[PBEsol (partly with r2SCAN force constants) + T-matrix and Boltzmann transport] 3C-silicon carbide, Ge dopant on a C site, charge state q = 0 (remark: the same calculation in r2SCAN missed its lab check; may not be converged in the phonon mesh): threshold defect concentration (10% decrease in lattice thermal conductivity κ_lat, 300 K) = 2.1e+18 cm^-3, threshold defect concentration (50% decrease in lattice thermal conductivity κ_lat, 300 K) = 5.6e+19 cm^-3